Calculated properties

r2SCAN+U shifted to the HSE06 gap run on TbNiSO7H3 (Pnma) (remark: 4f levels left out) finished: E_onset (direct absorption, α = 1/μm) = 5.77 eV, computed onset energy in excess of the band gap E_g = 0.11 eV, E_onset (direct absorption, α = 10/μm) = 7.16 eV, linear absorption coefficient (direct transitions, 589 nm) = 0.00 per μm, ideal PCE at 0.5 μm absorber thickness (direct transitions only) = 0.0 %
r2SCAN shifted to the HSE06 gap run on BaIn(BF4)F2 (P1) finished: E_onset (direct absorption, α = 1/μm) = 5.07 eV, computed onset energy in excess of the band gap E_g = 0.55 eV, E_onset (direct absorption, α = 10/μm) = 5.10 eV, linear absorption coefficient (direct transitions, 589 nm) = 0.00 per μm, ideal PCE at 0.5 μm absorber thickness (direct transitions only) = 0.0 %
r2SCAN shifted to the HSE06 gap run on GaTlF4 (C2/c) finished: E_onset (direct absorption, α = 1/μm) = 5.58 eV, computed onset energy in excess of the band gap E_g = 0.26 eV, E_onset (direct absorption, α = 10/μm) = 5.64 eV, linear absorption coefficient (direct transitions, 589 nm) = 0.00 per μm, ideal PCE at 0.5 μm absorber thickness (direct transitions only) = 0.0 %
r2SCAN shifted to the HSE06 gap run on Cs2TeOF4 (Cmcm) finished: E_onset (direct absorption, α = 1/μm) = 6.69 eV, computed onset energy in excess of the band gap E_g = 0.03 eV, E_onset (direct absorption, α = 10/μm) = 6.75 eV, linear absorption coefficient (direct transitions, 589 nm) = 0.00 per μm, ideal PCE at 0.5 μm absorber thickness (direct transitions only) = 0.0 %
r2SCAN+U shifted to the HSE06 gap run on MgMnSnO4 (Imma) finished: E_onset (direct absorption, α = 1/μm) = 3.03 eV, computed onset energy in excess of the band gap E_g = 0.16 eV, E_onset (direct absorption, α = 10/μm) = 5.35 eV, linear absorption coefficient (direct transitions, 589 nm) = 0.00 per μm, ideal PCE at 0.5 μm absorber thickness (direct transitions only) = 4.2 %
r2SCAN+rVV10 shifted to the HSE06 gap run on C7H3N3O4 (Pbcn) finished: E_onset (direct absorption, α = 1/μm) = 3.45 eV, computed onset energy in excess of the band gap E_g = 0.09 eV, E_onset (direct absorption, α = 10/μm) = 3.91 eV, linear absorption coefficient (direct transitions, 589 nm) = 0.00 per μm, ideal PCE at 0.5 μm absorber thickness (direct transitions only) = 1.4 %
r2SCAN shifted to the HSE06 gap run on LiTlCrO4 (P63) finished: E_onset (direct absorption, α = 1/μm) = 3.86 eV, computed onset energy in excess of the band gap E_g = 0.13 eV, E_onset (direct absorption, α = 10/μm) = 4.00 eV, linear absorption coefficient (direct transitions, 589 nm) = 0.00 per μm, ideal PCE at 0.5 μm absorber thickness (direct transitions only) = 0.1 %
r2SCAN shifted to the HSE06 gap run on Na2EuIO6 (P21/c) finished: E_onset (direct absorption, α = 1/μm) = 3.30 eV, computed onset energy in excess of the band gap E_g = 0.09 eV, E_onset (direct absorption, α = 10/μm) = 3.42 eV, linear absorption coefficient (direct transitions, 589 nm) = 0.00 per μm, ideal PCE at 0.5 μm absorber thickness (direct transitions only) = 2.2 %
r2SCAN shifted to the HSE06 gap run on Ga2O3 (Pbcn) finished: E_onset (direct absorption, α = 1/μm) = 4.63 eV, computed onset energy in excess of the band gap E_g = 0.33 eV, E_onset (direct absorption, α = 10/μm) = 5.27 eV, linear absorption coefficient (direct transitions, 589 nm) = 0.00 per μm, ideal PCE at 0.5 μm absorber thickness (direct transitions only) = 0.0 %
r2SCAN+U+rVV10 shifted to the HSE06 gap run on Co2MgCl6 (C2/m) finished: E_onset (direct absorption, α = 1/μm) = 4.59 eV, computed onset energy in excess of the band gap E_g = 0.08 eV, E_onset (direct absorption, α = 10/μm) = 4.78 eV, linear absorption coefficient (direct transitions, 589 nm) = 0.00 per μm, ideal PCE at 0.5 μm absorber thickness (direct transitions only) = 0.0 %
r2SCAN+rVV10 shifted to the HSE06 gap run on Zn(NO3)2·2H2O (P2_1/c) finished: E_onset (direct absorption, α = 1/μm) = 5.71 eV, computed onset energy in excess of the band gap E_g = 0.29 eV, E_onset (direct absorption, α = 10/μm) = 6.53 eV, linear absorption coefficient (direct transitions, 589 nm) = 0.00 per μm, ideal PCE at 0.5 μm absorber thickness (direct transitions only) = 0.0 %
r2SCAN+rVV10 shifted to the HSE06 gap run on arsenic dioxide (P-1) finished: E_onset (direct absorption, α = 1/μm) = 4.94 eV, computed onset energy in excess of the band gap E_g = 0.25 eV, E_onset (direct absorption, α = 10/μm) = 5.06 eV, linear absorption coefficient (direct transitions, 589 nm) = 0.00 per μm, ideal PCE at 0.5 μm absorber thickness (direct transitions only) = 0.0 %
r2SCAN+rVV10 shifted to the HSE06 gap run on InNa2Cl5 (Cmcm) finished: E_onset (direct absorption, α = 1/μm) = 4.38 eV, computed onset energy in excess of the band gap E_g = 0.15 eV, E_onset (direct absorption, α = 10/μm) = 5.04 eV, linear absorption coefficient (direct transitions, 589 nm) = 0.00 per μm, ideal PCE at 0.5 μm absorber thickness (direct transitions only) = 0.0 %
r2SCAN+U+rVV10 shifted to the HSE06 gap run on PbMnSn2Cl8 (P-1) finished: E_onset (direct absorption, α = 1/μm) = 3.94 eV, computed onset energy in excess of the band gap E_g = 0.16 eV, E_onset (direct absorption, α = 10/μm) = 4.20 eV, linear absorption coefficient (direct transitions, 589 nm) = 0.00 per μm, ideal PCE at 0.5 μm absorber thickness (direct transitions only) = 0.1 %
r2SCAN shifted to the HSE06 gap run on lithium metaniobate (R3m) finished: E_onset (direct absorption, α = 1/μm) = 5.24 eV, computed onset energy in excess of the band gap E_g = 1.02 eV, E_onset (direct absorption, α = 10/μm) = 5.29 eV, linear absorption coefficient (direct transitions, 589 nm) = 0.00 per μm, ideal PCE at 0.5 μm absorber thickness (direct transitions only) = 0.0 %
r2SCAN shifted to the HSE06 gap run on RbK2PuF6 (P21/c) finished: E_onset (direct absorption, α = 1/μm) = 5.76 eV, computed onset energy in excess of the band gap E_g = 2.35 eV, E_onset (direct absorption, α = 10/μm) = 6.02 eV, linear absorption coefficient (direct transitions, 589 nm) = 0.00 per μm, ideal PCE at 0.5 μm absorber thickness (direct transitions only) = 0.1 %
r2SCAN shifted to the HSE06 gap run on BIT (Aea2) finished: E_onset (direct absorption, α = 1/μm) = 4.13 eV, computed onset energy in excess of the band gap E_g = 0.26 eV, E_onset (direct absorption, α = 10/μm) = 4.53 eV, linear absorption coefficient (direct transitions, 589 nm) = 0.00 per μm, ideal PCE at 0.5 μm absorber thickness (direct transitions only) = 0.0 %
r2SCAN shifted to the HSE06 gap+SOC run on Pb3Cs2Br8 (C2/m) finished: E_onset (direct absorption, α = 1/μm) = 3.54 eV, computed onset energy in excess of the band gap E_g = 0.16 eV, E_onset (direct absorption, α = 10/μm) = 3.76 eV, linear absorption coefficient (direct transitions, 589 nm) = 0.00 per μm, ideal PCE at 0.5 μm absorber thickness (direct transitions only) = 1.3 %
r2SCAN shifted to the HSE06 gap run on Mo4Nd2TlLiO16 (C2/c) (remark: 4f levels left out) finished: E_onset (direct absorption, α = 1/μm) = 3.88 eV, computed onset energy in excess of the band gap E_g = 0.07 eV, E_onset (direct absorption, α = 10/μm) = 4.48 eV, linear absorption coefficient (direct transitions, 589 nm) = 0.00 per μm, ideal PCE at 0.5 μm absorber thickness (direct transitions only) = 0.1 %
r2SCAN shifted to the HSE06 gap run on AlGdH6 (R-3m) finished: E_onset (direct absorption, α = 1/μm) = 3.50 eV, computed onset energy in excess of the band gap E_g = 0.33 eV, E_onset (direct absorption, α = 10/μm) = 3.63 eV, linear absorption coefficient (direct transitions, 589 nm) = 0.00 per μm, ideal PCE at 0.5 μm absorber thickness (direct transitions only) = 1.3 %
r2SCAN+rVV10 shifted to the HSE06 gap run on C15H10BrFO2S (P-1) finished: E_onset (direct absorption, α = 1/μm) = 3.51 eV, computed onset energy in excess of the band gap E_g = 0.06 eV, E_onset (direct absorption, α = 10/μm) = 3.56 eV, linear absorption coefficient (direct transitions, 589 nm) = 0.00 per μm, ideal PCE at 0.5 μm absorber thickness (direct transitions only) = 1.2 %
r2SCAN shifted to the HSE06 gap run on BaCaTi2O6 (Amm2) finished: E_onset (direct absorption, α = 1/μm) = 4.41 eV, computed onset energy in excess of the band gap E_g = 0.75 eV, E_onset (direct absorption, α = 10/μm) = 4.45 eV, linear absorption coefficient (direct transitions, 589 nm) = 0.00 per μm, ideal PCE at 0.5 μm absorber thickness (direct transitions only) = 0.0 %
r2SCAN shifted to the HSE06 gap run on PaCrPtO6 (P-31c) finished: E_onset (direct absorption, α = 1/μm) = 3.44 eV, computed onset energy in excess of the band gap E_g = 0.17 eV, E_onset (direct absorption, α = 10/μm) = 3.66 eV, linear absorption coefficient (direct transitions, 589 nm) = 0.00 per μm, ideal PCE at 0.5 μm absorber thickness (direct transitions only) = 1.5 %
r2SCAN shifted to the HSE06 gap run on V2O9Se2 (P2_1/c) finished: E_onset (direct absorption, α = 1/μm) = 3.26 eV, computed onset energy in excess of the band gap E_g = 0.05 eV, E_onset (direct absorption, α = 10/μm) = 3.46 eV, linear absorption coefficient (direct transitions, 589 nm) = 0.00 per μm, ideal PCE at 0.5 μm absorber thickness (direct transitions only) = 2.5 %